DFT results

[PBE0-D3(BJ)] gaseous PCl2: P-Cl distance (centre to ligand) = 2.034 Å, intrinsic atomic orbital charge on the central P = 0.42 e, Bader charge on the central P = 1.13 e
[ωB97X-D3(BJ)] gaseous PCl2⁻, singlet, anion of: phosphorus dichloride: P-Cl distance (center to ligand) = 2.146 Å, Cl-P-Cl angle = 98 degrees
[PBE0-D3(BJ)] gaseous PCl2(OiPr): P-Cl distance (centre to ligand) = 2.083 Å, P-O distance (centre to ligand) = 1.584 Å, intrinsic atomic orbital charge on the central P = 0.93 e, Bader charge on the central P = 1.88 e
[PBE0-D3(BJ)] gaseous PCl2(SMe): P-Cl distance (centre to ligand) = 2.068 Å, P-S distance (centre to ligand) = 2.079 Å, intrinsic atomic orbital charge on the central P = 0.58 e, Bader charge on the central P = 1.38 e